crystal, symmetry, system, theory, remark, result
C54 TiGe2, Fddd, "(010) surface, 10.7 Å film", r2SCAN+rVV10, doubtful: it includes the strain energy of another functional's geometry, surface energy σ 1.5 J/m²
Ba5Cr5O14, "P-3m1, #164", "S_{O} (2-fold site), 1 in 14", r2SCAN meta-GGA, not the ground state, a-axis lattice constant 5.746 Å; c-axis lattice parameter 12.42 Å; ⟨dNN⟩ at the dopant site 2.128 Å; ΔV/V (per-atom volumes) 4.246 %
RbPdF6, "R-3m, #166", -, DFT (PBEsol), -, lowest optical-branch frequency at the BZ center (negative for an imaginary mode) -29.45 cm-1
Mn4Co3Ni, "I4/mmm, #139", "(100) face, 8.0 Å film", DFT (PBEsol), -, electronic density of states near the Fermi level (within about 0.2 eV) 1.203 states/eV per atom; spin polarization near the Fermi level 29.53 %; largest atomic spin magnetic moment 3.388 μB
MgSc2Zn, "Fm-3m, #225", "(110) face, 4.8 Å film", DFT (PBEsol), -, E_vac − EF 3.8 eV
CuAlSTe, Cc, "(010) surface, 15.9 Å film", HSE06 hybrid DFT, -, EA 3.8 eV
Ca2MnN3, "P-1, #2", -, HSE06 hybrid DFT, doubtful: it includes the strain energy of another functional's geometry, ΔEf -0.5 eV atom⁻¹
CaP2O4H4, "C2/c, #15", "F_{O} (2-fold site), 1 in 16", HSE06+D3(BJ), -, computed width of the largest electronic gap close to EF 3.105 eV; computed HOMO-LUMO gap 2.720 eV; total spin moment ms of the cell 1 μB; largest atomic spin magnetic moment 0.099 μB
Zr2TaSi2, P4/mbm, "(100) surface, 13.7 Å film", HSE06 hybrid DFT, -, computed band gap 0.0 eV
BaMgO2, Pnma, "(010) surface, 8.7 Å film", HSE06 hybrid DFT, -, ionization potential 4.5 eV
Hf2PtSe4Te2, -, "I_{Te} (next to 2 Hf and 1 Pt) in a sheet, 1 in 10", DFT (PBEsol), doubtful, E_vac − EF 5.0 eV
GaAlNSb, "Cc, #9", "(010) face, 7.5 Å film", MS1, -, ionization potential 4.5 eV